Simulation summary

1. monoclinic ordered In0.6Ga0.4Sb (No. 5): SevenNet-l3i5 (machine-learned potential) (remark: without LO-TO splitting) highest optical phonon frequency at Γ 181 cm^-1